Simulation summary

## WO3 in the amorphous state, one N2 molecule, at one supercell's bottleneck, with a closest N–O contact of 3.15 Å and its centre 3.27 Å from the nearest atom of the empty host
r2SCAN on r2SCAN+rVV10 geometries results
remark: not checked against measurements; a learned potential made the glass; its cells are open ones, with large voids; the gas only turns or shifts at the saddle; a lower path may be missing; the top is approximate, as no saddle converged
activation energy for permeation, from the gas phase to the top of the easiest path through the glass: -0.04 eV
migration energy Em (deepest site to the peak of the lowest-barrier path across the glass): 0.07 eV

## unmodified aluminum (111), ordered monolayer of the thiol C8H18S (R-SH → RS* + ½ H2, R = octyl), Γ = 3.63 molecules nm⁻², 1/cell
BEEF-vdW on rev-vdW-DF2 geometries results
remark: not checked against measurements
Φ_bare: 4.29 eV

## initially clean Au(100) after adsorption of 8.9 F atoms per nm², 1.34 nm² surface cell
r2SCAN+rVV10 results
remark: a rebuilt layer, which a real surface needn't reach; from a provisional projection
average back-bond ICOHP to Au before surface modification (bonds that stay intact, surface Au that receives 1 added F): -0.70 eV
back-bond strength as mean ICOHP after modification, intact Au–Au bonds of surface Au bonded to 1 added F: -0.71 eV

## SiGe (F-43m) with Tl on 1.56% of the Si sites (3.7×10²⁰ cm⁻³), ordered alloy, periodic array of neutral dopants, at the undoped r2SCAN lattice, no spin-orbit coupling
DFT-r2SCAN results
remark: not checked against measurements
doping shift ΔEv of the lowest-energy component of the split VB edge: -0.401 eV
spectral weight (SW) of the lowest of the levels split from the top of the valence band: 19 %
change in energy with doping of the next-to-lowest level arising from valence band edge splitting: 0.147 eV
VBM spectral weight (second split component from the bottom): 80 %

## gaseous GaMe2Ph, name: dimethyl(phenyl)gallium
G0W0@ωB97X-D3(BJ)//ωB97X-D3(BJ) results
remark: not checked against measurements
binding energy of occupied level 8, counted from the highest, with levels of like energy grouped: 14.2 eV
binding energy of occupied level 9, counted from the highest, with levels of like energy grouped: 14.8 eV
binding energy of occupied level 10, counted from the highest, with levels of like energy grouped: 15.3 eV
binding energy of occupied level 11, counted from the highest, with levels of like energy grouped: 17.0 eV
binding energy of occupied level 12, counted from the highest, with levels of like energy grouped: 19.3 eV
binding energy of occupied level 13, counted from the highest, with levels of like energy grouped: 21.8 eV

## non-crystalline In–Ga–Zn oxide with [In]:[Ga]:[Zn] = 3:1:1, O atom (bonded to 1 In, 1 Ga and 1 Zn at 1.81 to 2.11 Å), melt-quench model no. 6, without defects
DFT-r2SCAN results
remark: such values missed their lab check; a learned potential made the glass
¹⁷O NMR quadrupolar coupling parameter C_Q: 5.75 MHz
EFG tensor asymmetry: 0.41

## vapor-phase SiCl2 insertion into a bond of RuOF4 producing RuO(SiCl2F)F3
PW6B95-D3(BJ) on a saddle from the learned potential OrbMol-v2 results
remark: not checked against measurements; DFT didn't confirm this saddle
singlet TS electronic energy with respect to the isolated reactants: -4.8 kJ mol⁻¹

## non-crystalline In–Ga–Zn oxide with [In]:[Ga]:[Zn] = 2:1:2, Zn atom (bonded to 4 O; 2.36 Å from the defect) at two interstitial H from a split H2 (charge 0; as one H on metal and a hydroxyl; the metals nearest to either H are In at 1.9 Å, Zn at 2.4 Å, Zn at 2.4 Å, Zn at 2.5 Å and Zn at 2.5 Å)
DFT-r2SCAN results
remark: such values missed their lab check; a learned potential made the glass
QCC C_Q for Zn-67: -12.7 MHz
EFG tensor asymmetry: 0.32